First-principles data

Q: What does r²SCAN+rVV10 give for In(101) [I4/mmm]/MoC(10$\bar{1}$0) [P$\bar{6}$m2], coincidence cell 4?
A: The separation work is 1.94 J/m^2, the shortest interatomic distance across the interface is 2.27 Å and the CPD is -1.47 eV.

Q: What does r²SCAN+rVV10 with HSE06 band edges give for Zr(0001) [P6$_{3}$/mmc] on Bi$_{2}$Al$_{4}$O$_{9}$(010) [Pbam], coincidence cell 4 (remark: this method failed a lab check: a barrier's change between two metals on one substrate)?
A: The Schottky barrier to the conduction band is 0.0314 eV and the Schottky barrier to the valence band is 3.83 eV.

Q: What does r²SCAN+rVV10 give for FePd(001) [P4/mmm]/ZrGe$_{2}$(010) [Cmcm]?
A: The separation work is 4.50 J/m^2, the shortest interatomic distance across the interface is 2.51 Å and the CPD is 0.157 eV.

Q: What does DFT-r2SCAN give for AlYTe$_{3}$ (Pnma)?
A: The mass density is 4.93 g/cm³, the decomposition energy ΔE$_{d}$ (compound minus competing phases) is 122 meV atom⁻¹ and the cohesive energy is 3.91 eV/atom.